DFT results

1. beta-PdCu: LDA (remark: doubtful) density of electronic states g(E) within roughly 0.2 eV on either side of the Fermi level 0.652 states/eV per atom
2. NbTi2MoN4 in P4/mmm, at 8 GPa: AM05 density of electronic states g(E) within roughly 0.2 eV on either side of the Fermi level 0.514 states/eV per atom
3. Co₂GaAl in P4/mmm, biaxially strained by -1% in the (110) plane: GGA-PBE density of electronic states g(E) within roughly 0.2 eV on either side of the Fermi level 0.517 states/eV per atom, Fermi velocity averaged over the Fermi surface 2.533 10⁵ m/s, energy relative to the unstrained structure 2.912 meV atom⁻¹, mean in-plane stress σ∥ (positive = tensile) -3.864 GPa
4. Ta₃MoSi₄ in Pm: GGA-PBE density of electronic states g(E) within roughly 0.2 eV on either side of the Fermi level 0.554 states/eV per atom
5. ZrTiVSi₃ in Amm2: AM05 density of electronic states g(E) within roughly 0.2 eV on either side of the Fermi level 0.478 states/eV per atom
6. WPI, ultrathin sheet: r²SCAN density of electronic states g(E) within roughly 0.2 eV on either side of the Fermi level 0.569 states/eV per atom
7. C15 HfW₂: SCAN density of electronic states g(E) within roughly 0.2 eV on either side of the Fermi level 0.427 states/eV per atom
8. Zr5Al2C3 in R-3m, -0.5% biaxial strain in the (0001) plane: GGA-PBEsol density of electronic states g(E) within roughly 0.2 eV on either side of the Fermi level 0.291 states/eV per atom, energy relative to the unstrained structure 0.840 meV atom⁻¹, mean in-plane stress σ∥ (positive = tensile) -1.686 GPa
9. SnMoSe₄ in P3m1: LDA (remark: doubtful) density of electronic states g(E) within roughly 0.2 eV on either side of the Fermi level 0.301 states/eV per atom
10. CoNiSi₄ in P4/mmm, uniaxial strain ε = +2% along [001]: GGA-PBE density of electronic states g(E) within roughly 0.2 eV on either side of the Fermi level 0.208 states/eV per atom, energy relative to the unstrained structure 1.520 meV atom⁻¹, σ (uniaxial, tension positive) 2.341 GPa
11. AlTiCN in P4/mmm: GGA-PBEsol density of electronic states g(E) within roughly 0.2 eV on either side of the Fermi level 0.063 states/eV per atom
12. ReMoO₆ in P4/mmm: GGA-PBEsol density of electronic states g(E) within roughly 0.2 eV on either side of the Fermi level 0.152 states/eV per atom
13. C₂GeSi in C2/m: vdW-DF-cx density of electronic states g(E) within roughly 0.2 eV on either side of the Fermi level 0.239 states/eV per atom
14. Fe₂CoPt₅Ni₂ in P4mm, biaxially strained by -0.5% in the (100) plane: GGA-PBE density of electronic states g(E) within roughly 0.2 eV on either side of the Fermi level 1.080 states/eV per atom, spin polarization near the Fermi level -47.48 %, largest single-site spin moment (m_max) 2.951 Bohr magnetons, energy relative to the unstrained structure 0.898 meV atom⁻¹, mean in-plane stress σ∥ (positive = tensile) -2.031 GPa
15. Mo₂CuAl₅ in P4/mmm: r²SCAN density of electronic states g(E) within roughly 0.2 eV on either side of the Fermi level 0.101 states/eV per atom
16. Cd₂Sn₂SeTe₃ in P4/mmm: WC density of electronic states g(E) within roughly 0.2 eV on either side of the Fermi level 0.205 states/eV per atom